r2SCAN+rVV10 gives β-rhenium tetrachloride a one-dimensional rms displacement of Re atoms at 0 K of 0.034 Å and a one-dimensional rms displacement of Cl atoms at 0 K of 0.059 Å. r2SCAN + spin-orbit coupling predicts that electron carriers in SrMg₂P₂ (space group P3̄m1, no. 164) has a (PF/τ)_max (300 K) of 16 ×10¹⁰ W/(m K² s), a (PF/τ)_max (600 K) of 41 ×10¹⁰ W/(m K² s) and a (PF/τ)_max (900 K) of 69 ×10¹⁰ W/(m K² s).